compound  case  functional  remark  result
Rh(111) (clean surface)  surface Rh atom (bonded to 9 Rh, and to Cl and Ti of the adsorbate; 0.1 Å above the adsorbate-free surface's top heavy atom; one of 2 alike) beside the adsorbed product of the step TiCl3* → TiCl2* + Cl* (earlier: TiCl4 dissociates at its bond to Cl), adsorbed at a surface density of 1.01 × 10¹⁴ per cm²  RPBE ΔSCF on r2SCAN+rVV10 geometries  its lab check passed, but had no case like this; the product may have lower forms  core-level Rh 3d5/2 binding energy (from the Fermi level, calibrated to one measured line) 306.93 eV; core-level Rh 3d5/2 binding-energy shift (relative to the substrate's own line) -0.29 eV
α-AlF$_{3}$(01$\bar{1}$2) at the hexacoordinated surface site  reaction Al(CO)2* + 3 F* → Al vacancy + AlF3(CO)2(g) at a top Al atom (originally bonded to 6 F), surface unit cell of 1.92 nm²  r2SCAN+rVV10  not checked against measurements; a state may be metastable  desorption energy of the etch product 3.22 eV